{"formula": "La3NS3", "sg": "Pnma", "xc": "r²SCAN", "density [g cm⁻³]": 5.14, "energy above the lowest-energy combination of other phases [meV/atom]": -24, "atomization energy per atom [eV atom⁻¹]": 5.98}
{"formula": "Al1 Ca1 F6 K1", "sg": "P312", "xc": "r²SCAN", "theoretical smallest direct band-gap energy E_g,dir [eV]": 7.69}
{"formula": "Ba1 N2 Sn1", "sg": "R3̄m", "xc": "r²SCAN, averaged at 300 K", "average hole effective mass [m_e]": 0.78}
{"formula": "C2 Ca1 Na2 O6", "sg": "P1", "xc": "r²SCAN", "high-frequency dielectric constant": 2.41, "lowest optical phonon frequency [1/cm]": 64, "frequency of the highest optical mode at the Γ point (LO–TO splitting included) [1/cm]": 1588, "dielectric factor 1/ε∞ − 1/ε0 in the Fröhlich coupling": 0.287}
{"formula": "ThCuSbO", "sg": "P4/nmm", "xc": "r²SCAN with spin-orbit coupling", "signed inversion gap at the r2SCAN level (positive if normal, negative if inverted) [eV]": -0.29}
{"formula": "Li8 N1 S1", "sg": "Pm3̄m", "xc": "r²SCAN", "V/N [A^3/atom]": 15}
{"formula": "Br2 Mg1", "sg": "Ibam", "xc": "r²SCAN+rVV10", "V/N [A^3/atom]": 32}
{"formula": "I1 Se1 Y1", "sg": "Pmmn", "xc": "r²SCAN+rVV10", "hole effective mass in the heaviest direction [m_e]": 1.04, "hole density-of-states effective mass [m_e]": 1.55, "energy separation to the next band at the valence band maximum [eV]": 0.44, "minimum splitting between the top two valence bands near the VBM [eV]": 0.01, "in-plane electron effective mass anisotropy ratio (max/min)": 2.3, "electron effective mass along the lightest in-plane direction [m_e]": 0.62}